Mg₃ZnO₄ (Pmmm); r²SCAN; formation energy per atom: -2.62 eV/atom
RaTiO3 (Pbcm); HSE06; atomic volume: 17.0 Å^3/atom
Ti6Pd7Al16 (I4mm); a learned potential, on a structure that the potential relaxed and DFT didn't; V_MLIP (MLIP-relaxed geometry, not DFT-relaxed): 15.54 Å^3/atom; MLIP formation energy (MLIP-relaxed structure, no DFT relaxation): -0.642 eV/atom; energy relative to competing phases from a machine-learning potential, on a geometry optimized with the potential but not with DFT: 39 meV/atom
NbRu3Ga4 (Im-3m); r²SCAN; formation energy per atom: -0.17 eV/atom
Sc2TiO5 (Pnma); HSE06; computed band gap: 4.91 eV
Y₃PdAu (R3), H at an interstitial site (Hᵢ); r²SCAN; single-atom hydrogen binding energy in the host: 1.05 eV; relaxation volume of one H interstitial: -0.9 Å3; H-induced change in net cell magnetic moment (one atom added): 0.00 Bohr magnetons
NiAs-type ScTe (101̄0) surface; r²SCAN; adsorption energy of the undissociated NH₃ molecule with the r²SCAN meta-GGA: -1.07 eV
Gd₅IrTe₄ (I4/m); r²SCAN+rVV10; largest atomic magnetic moment: 7.13 Bohr magnetons; net magnetization: 0.00 T; absolute DOS spin polarization at E_F: 0.00 %; energy of the lowest non-ferromagnetic order relative to the ferromagnetic state: -7 meV per magnetic atom
Ti₂W₃N₆ (P6₃22), single oxygen impurity atom; r²SCAN; solution energy of O on the N site: -1.99 eV; solution energy of O on the N site at saturation: 1.55 eV; volume change per O atom substituting for N: 0.6 Å3
NaTlCu₁₂Al₁₆Th₂O₄₈ (Cmmm); r²SCAN; atomic volume: 9.1 Å^3/atom
Ni₃InN (Cmcm); r²SCAN; calculated density: 8.38 g/cm3; E_hull (compound itself excluded from the hull): 153 meV/atom; crystal binding energy relative to isolated atoms: 4.21 eV/atom; total density of states (TDOS) at E_F: 0.42 per eV per atom
(C₁₆H₁₇ONSe)(C₁₆H₁₇O₂N) (P1); r²SCAN+D4; E_hull (compound itself excluded from the hull): 188 meV/atom
Cs₄TaV₂PN₈ (I4̄2d), ion: Cs, by: vacancy, directions: 1; r²SCAN+rVV10 (on a learned potential's structures, which DFT didn't relax again where its forces were small, with any size correction from that potential's own relaxations); migration energy for vacancy-mediated Cs diffusion along the most favorable pathway: 0.44 eV
Cs₅Ac₅Ta₆Nb₄O₃₅ (P4); r²SCAN; atomic volume: 16.1 Å^3/atom
CaAu (Pnma); r²SCAN; net magnetization: 0.00 μB per atom
Sc₈Hf₂N₉ (P1̄); r²SCAN; calculated density: 6.10 g/cm3; E_hull (compound itself excluded from the hull): 15 meV/atom; crystal binding energy relative to isolated atoms: 6.70 eV/atom; total density of states (TDOS) at E_F: 0.20 per eV per atom
LiCaLaTeO₆ (Pc); r²SCAN; atomic volume: 12.3 Å^3/atom
HfTaMn₂Co₄Sb₄ (I4̄); r²SCAN; net magnetization: 0.58 μB per atom
Bi8S3 (R-3m), neutral Bi vacancy, Bi-rich; r²SCAN+rVV10; formation enthalpy: 0.20 eV
SrGa₄O₇ (P6₃/m); r²SCAN; incompressibility: 148 GPa
Na₂LiSn₃N₃ (P31m); HSE06; computed band gap: 1.80 eV
BaCu₂SnS₄ (C222₁); an optimally tuned hybrid (PBE-based); tuned fraction of short-range exact exchange: 28.3 %; spatial spread of the Wannier orbital on which the hybrid functional is tuned: 0.73 Å²
SnGeSe₂ (R3m); HSE06; computed band gap: 0.44 eV
Ca₄ScGaAl₂O₁₀ (P2₁/c); HSE06; formation energy per atom: -3.01 eV/atom